Computed values

Task: estimate the r²SCAN+rVV10 result for 1T-ZrS2 monolayer, free-standing, with one top-side S point vacancy and one Cu atom (landing site when arriving from above, periodic 47-atom sheet) (remark: the spin state depends on the k-mesh).
Answer: highest filled level relative to the vacuum (on the atom's side) -5.20 eV and lowest empty level relative to the vacuum (on the atom's side) -5.09 eV

Task: estimate the r²SCAN+rVV10 result for Sn adatom on a free-standing 1H-MoS2 monolayer containing a single top-layer S vacancy (landing site when arriving from above, periodic 80-atom sheet).
Answer: highest filled level relative to the vacuum (on the atom's side) -5.66 eV and lowest empty level relative to the vacuum (on the atom's side) -5.01 eV

Task: estimate the r²SCAN+rVV10 result for Ni adatom on a free-standing 1H-WSe2 monolayer containing a single top-layer Se vacancy (landing site when arriving from above, periodic 80-atom sheet).
Answer: highest filled level relative to the vacuum (on the atom's side) -5.25 eV and lowest empty level relative to the vacuum (on the atom's side) -3.95 eV

Q: What does r²SCAN+rVV10 give for one Cr atom on unsupported 1H-MoS2 monolayer with three S columns removed around a single ring (initial adsorption site, periodic layer of 75 atoms per supercell)?
A: The highest filled level relative to the vacuum (on the atom's side) is -5.58 eV and the lowest empty level relative to the vacuum (on the atom's side) is -5.16 eV.

Q: What does HSE06+rVV10 on r²SCAN+rVV10 geometries give for single K atom on freestanding pristine monolayer 1H-MoS2 (initial adsorption site, periodic layer of 81 atoms per supercell) (remark: the spin state depends on the k-mesh)?
A: The highest filled level relative to the vacuum (on the atom's side) is -3.46 eV and the lowest empty level relative to the vacuum (on the atom's side) is -3.18 eV.

Q: What does r²SCAN+rVV10 give for single Li adatom on a free-standing pristine 1T-ZrS2 monolayer (initial adsorption site, periodic layer of 48 atoms per supercell) (remark: the spin state depends on the k-mesh)?
A: The highest filled level relative to the vacuum (on the atom's side) is -4.92 eV and the lowest empty level relative to the vacuum (on the atom's side) is -4.84 eV.

Q: What does HSE06+rVV10 on r²SCAN+rVV10 geometries give for one Re atom on a free-standing 1H-MoS2 monolayer with an S tetravacancy, two adjacent sites vacant in both the top and bottom faces (initial adsorption site, periodic layer of 77 atoms per supercell)?
A: The highest filled level relative to the vacuum (on the atom's side) is -5.81 eV and the lowest empty level relative to the vacuum (on the atom's side) is -4.98 eV.

Q: What does r²SCAN+rVV10 give for Rh adatom on a free-standing 1T-HfSe2 monolayer with a nearest-neighbour Se divacancy across the layer, one vacancy in the top and one in the bottom face (initial adsorption site, periodic layer of 46 atoms per supercell) (remark: the spin state depends on the k-mesh)?
A: The highest filled level relative to the vacuum (on the atom's side) is -4.90 eV and the lowest empty level relative to the vacuum (on the atom's side) is -4.74 eV.

Task: estimate the HSE06+rVV10 on r²SCAN+rVV10 geometries result for Fe adatom on a free-standing 1T-ZrS2 monolayer with a nearest-neighbour S divacancy across the layer, one vacancy in the top and one in the bottom face (initial adsorption site, periodic layer of 46 atoms per supercell) (remark: the spin state depends on the k-mesh).
Answer: highest filled level relative to the vacuum (on the atom's side) -5.26 eV and lowest empty level relative to the vacuum (on the atom's side) -4.93 eV

Task: estimate the r²SCAN+rVV10 result for an isolated Ti adatom on free-standing 1H-phase monolayer MoS2 with one S vacancy in the top surface, strained biaxially by +6% (tensile) (landing site when arriving from above, periodic 80-atom sheet).
Answer: highest filled level relative to the vacuum (on the atom's side) -5.55 eV and lowest empty level relative to the vacuum (on the atom's side) -5.22 eV

Task: estimate the HSE06+rVV10 on r²SCAN+rVV10 geometries result for free-standing h-BN monolayer with one B vacancy, the 3 atoms bordering it swapped for O, plus one Zr adatom (initial adsorption site, periodic layer of 71 atoms per supercell).
Answer: highest filled level relative to the vacuum (on the atom's side) -3.02 eV and lowest empty level relative to the vacuum (on the atom's side) -1.98 eV

Q: What does HSE06+rVV10 on r²SCAN+rVV10 geometries give for single Ni adatom on a free-standing pristine 1T-HfSe2 monolayer (initial adsorption site, periodic layer of 48 atoms per supercell)?
A: The highest filled level relative to the vacuum (on the atom's side) is -5.93 eV and the lowest empty level relative to the vacuum (on the atom's side) is -4.84 eV.

Q: What does HSE06+rVV10 on r²SCAN+rVV10 geometries give for one Sr atom on suspended single-layer h-BN with a 21.8° tilt GB made of 5-7 rings, B-B bonded (landing site when arriving from above, periodic 96-atom sheet) (remark: the cell has a second, opposite boundary)?
A: The highest filled level relative to the vacuum (on the atom's side) is -3.41 eV and the lowest empty level relative to the vacuum (on the atom's side) is -2.33 eV.

Task: estimate the HSE06+rVV10 on r²SCAN+rVV10 geometries result for Ta adatom on a free-standing 1H-WS2 monolayer containing a single top-layer S vacancy (landing site when arriving from above, periodic 80-atom sheet).
Answer: highest filled level relative to the vacuum (on the atom's side) -4.79 eV and lowest empty level relative to the vacuum (on the atom's side) -3.59 eV

Q: What does r²SCAN+rVV10 give for one indium atom on free-standing monolayer 1H-WSe2 with a vacancy of one tungsten and all its six selenium neighbours (initial adsorption site, periodic layer of 74 atoms per supercell)?
A: The highest filled level relative to the vacuum (on the atom's side) is -5.27 eV and the lowest empty level relative to the vacuum (on the atom's side) is -5.09 eV.

Task: estimate the HSE06+rVV10 on r²SCAN+rVV10 geometries result for GaS monolayer, free-standing, with one top-side S point vacancy and one Rh atom (landing site when arriving from above, periodic 63-atom sheet).
Answer: highest filled level relative to the vacuum (on the atom's side) -6.41 eV and lowest empty level relative to the vacuum (on the atom's side) -5.12 eV